compound & case & theory & remark & mean length of the stretching bonds [Å] \\
\hline
hydroxylated (101) face of α-cristobalite SiO$_2$ with 4.9 OH nm⁻² present as single silanols & band of the C-C stretch of CH3 bonded to C (one mode per cell) at the reacting site after the step O-MoCl4* + AlEt3 → O-MoEtCl3* + AlEt2Cl (earlier: MoCl5 binds at O-H and loses Cl as HCl), A$_{cell}$ = 1.6 nm² & PBEsol & another conformer than in r2SCAN+rVV10; the product may have lower forms & 1.521 \\
uncovered (0001) face of ruthenium & band of the antisymmetric Ru-C stretch of C bonded to two C and four Ru (mixed with the antisymmetric Ru-C stretch of CH bonded to two C and two Ru; one mode per cell) at the reacting site after the step RuCp2 → C10H9Ru* + H* (RuCp2 dissociates at a C-H bond of a ring), A$_{cell}$ = 1.0 nm² & PBEsol & the product may have lower forms & 2.201 \\
amorphous InGaZnO4 with 6.9 OH per nm² & band of the antisymmetric W-F stretch of F bonded to W (mixed with the W-O stretch of OH bonded to Ga and W; the lower in wavenumber of 2 such; one mode per cell) at the reacting site after the step O-WF5* + H2O → O-WF4(OH)* + HF (earlier: WF6 binds at O-H and loses F as HF), 1.2 nm² cell & rev-vdW-DF2 & one small patch, and a learned potential made the glass; the product may have lower forms & 1.937 \\
bare Cu(111) & band of the C-C stretch of CH bonded to two C and Cu (mixed with the bend of CH bonded to two C and Cu; C-C stretch of CH bonded to two C; the higher in wavenumber of 2 such; one mode per cell) at the reacting site after the step RuCp2 → Ru(C5H5)* + C5H5*, 0.9 nm² cell & rev-vdW-DF2 & the product may have lower forms & 1.434 \\